Task: estimate the PW91 result for trigonal In6P3As2Sb (P3m1, trigonal) (-1.5% biaxial strain in the (0001) plane).
Answer: volume 29 Å3/atom

Q: What does PBE give for monoclinic ordered Ge0.25Si0.75O2 (P2/m, monoclinic)?
A: The calculated bandgap is 3.7 eV.

Q: What does PBEsol give for MoN (P63/mmc) (+0.8% biaxial strain in the (0001) plane)?
A: The ε⊥ (normal to the (0001) plane) is -0.445 %.

Q: What does PBEsol give for monoclinic ordered TaAs1.5P0.5 (Cm, monoclinic) (-2% uniaxial strain along [001])?
A: The minimum optical phonon frequency ω_min at the Γ point (imaginary modes negative) is 124.6 cm⁻¹.

Q: What does MACE-MPA-0 (machine-learned potential) give for cubic Li3Ag (Fm-3m, cubic) (+2.4% biaxial strain in the (001) plane)?
A: The minimum optical phonon frequency ω_min at the Γ point (imaginary modes negative) is 145.1 cm⁻¹.

Q: What does optB88-vdW give for monoclinic W2Mo2Se3Te5 (Pm, monoclinic) (-0.75% biaxial strain in the (001) plane)?
A: The electronic DOS in a window of about ±0.4 eV centered on the Fermi energy is 0.293 states/eV per atom.

Task: estimate the revPBE result for tetragonal vanadium dioxide (I41/amd, tetragonal).
Answer: electronic DOS in a window of about ±0.4 eV centered on the Fermi energy 0.632 states/eV per atom, spin polarization near the Fermi level 97.24 % and largest on-site spin moment 0.880 μ_B

Task: estimate the PBE result for trigonal InGaAl4Sb6 (P3m1, trigonal) (+0.8% biaxial strain in the (0001) plane).
Answer: a 4.488 Å, unit-cell edge length c 21.70 Å, theoretical density 4.488 g/cm³, mean distance to the closest neighbouring atom 2.708 Å, minimum first-shell coordination distance d_min of Sb 2.685 Å and d_max from Sb to its first coordination shell 2.860 Å

Task: estimate the PBE result for tetragonal Bi2ScAlO6 (P4/mmm, tetragonal) (at 16 GPa).
Answer: calculated bandgap 1.1 eV

Task: estimate the PBEsol result for tetragonal HfGeN2 (P4/mmm, tetragonal).
Answer: theoretical density 10.12 g/cm³, mean distance to the closest neighbouring atom 2.227 Å, a 3.155 Å, unit-cell edge length c 13.81 Å and mean distance d_avg of the 6 nearest atoms from the Ge site 2.273 Å

Q: What does PBEsol give for cubic ordered Al0.75In0.25P (P-43m, cubic) (-0.5% biaxial strain in the (001) plane)?
A: The volume is 21 Å3/atom.

Task: estimate the PBE+U result for RbEu2Ta3O10 (P4/mmm).
Answer: formation energy -3.3 eV/atom

Task: estimate the GLLB-SC result for GaAl2N3 (P3m1) (+1.5% biaxial strain in the (10-10) plane, other dimensions held).
Answer: electron effective mass m* 0.26 m₀

Task: estimate the PBEsol result for tetragonal NaZnP (P4/nmm, tetragonal) (remark: doubtful).
Answer: mean high-frequency relative permittivity 9.541

Q: What does PBEsol give for orthorhombic InAlAsP (Pmm2, orthorhombic) (-1% biaxial strain in the (001) plane)?
A: The volume is 24 Å3/atom.

Task: estimate the PET-MAD-S 1.6 (machine-learned potential) result for orthorhombic HfTiN (Cmmm, orthorhombic) (+1.5% biaxial strain in the (001) plane).
Answer: volume 14 Å3/atom

Task: estimate the PBE result for rhombohedral Zn6GaBi (R-3m, rhombohedral) (on the lattice of Cd6GaBi).
Answer: mean distance to the closest neighbouring atom 2.962 Å and average first-shell bond length around the Zn site 3.273 Å

Q: What does Stillinger-Weber (force field) give for tetragonal ordered Cd0.5Hg0.5S (P-4m2, tetragonal) (+6.75% shear strain between [110] and [001])?
A: The minimum optical phonon frequency ω_min at the Γ point (imaginary modes negative) is 101.6 cm⁻¹.

Q: What does optB86b-vdW give for trigonal HfMoCN (P3m1, trigonal)?
A: The electronic DOS in a window of about ±0.2 eV centered on the Fermi energy is 0.682 states/eV per atom and the Fermi-surface average of vF is 3.206 10⁵ m/s.

Q: What does PBEsol give for rhombohedral PdCoOS (R3m, rhombohedral)?
A: The volume is 13 Å3/atom.

Task: estimate the PBE result for WMoO6 (P4/mmm) (at 2.5 GPa).
Answer: volume 14 Å3/atom

Q: What does PBE give for hcp lithium (P63/mmc, hexagonal) (+5.4% shear strain between [11-20] and [1-100])?
A: The electronic DOS in a window of about ±0.2 eV centered on the Fermi energy is 0.487 states/eV per atom, the Fermi-surface average of vF is 7.628 10⁵ m/s, the ΔE vs. the undeformed cell is 1.512 meV per atom and the shear stress σs is 0.401 GPa.

Task: estimate the SCAN result for Ba2CaTeO6 (I4/m) (remark: doubtful).
Answer: calculated direct gap Eg,dir 4.024 eV

Q: What does PBEsol give for hexagonal lithium bismuthide (P63/mmc, hexagonal) (+2.4% uniaxial strain along [11-20])?
A: The unit-cell edge length c is 8.425 Å, the theoretical density is 4.563 g/cm³, the mean distance to the closest neighbouring atom is 2.741 Å, the minimum first-shell coordination distance d_min of Li is 2.740 Å, the d_max from Li to its first coordination shell is 3.145 Å and the ⟨ε⊥⟩ is -0.250 %.
When unstrained Li3Bi (cubic, Fm-3m) is measured, the density is 4.98 g/cm³.

Task: estimate the PBE result for orthorhombic CuGaAsCl (I212121, orthorhombic).
Answer: formation energy -0.3 eV/atom

Q: What does PBEsol give for Ti2SnO6 (C2) (+2% biaxial strain in the (001) plane, other dimensions held) (remark: doubtful)?
A: The hole effective mass (harmonic mean over directions) is 4.513 m₀.

Q: What does PET-MAD-S 1.6+D3(BJ) (machine-learned potential) give for monoclinic ordered Ge0.75Si0.25O2 (C2, monoclinic) (+1.6% biaxial strain in the (010) plane)?
A: The volume is 14 Å3/atom.

Q: What does HSE06@PBE give for monoclinic ordered Ga0.625Al0.375N (Cm, monoclinic) (-2.4% biaxial strain in the (001) plane)?
A: The calculated bandgap is 4.0 eV.

Q: What does PBE give for hexagonal rhenium trioxide (P6322, hexagonal) (+1.5% biaxial strain in the (0001) plane)?
A: The minimum optical phonon frequency ω_min at the Γ point (imaginary modes negative) is 209.4 cm⁻¹.

Q: What does HSE06@PBE give for rhombohedral BaSrF2Cl2 (R-3m, rhombohedral)?
A: The calculated direct gap Eg,dir is 6.037 eV.

Task: estimate the PBEsol+SOC result for MoPbS4 (Cmmm) (remark: doubtful: it includes the strain energy of another functional's geometry).
Answer: formation energy -0.2 eV/atom

Q: What does LDA give for trigonal Sn2C3Si3 (P3m1, trigonal)?
A: The formation energy is 1.2 eV/atom.